Q: What does RPBE give for a single Zn adatom at a B step (with a triangular microfacet) of Al(111) (remark: the same calculation in r2SCAN+rVV10 missed its lab check on metal adatoms)?
A: The energy change on adsorbing a free atom at the step's foot (negative if bound) is -0.761 eV.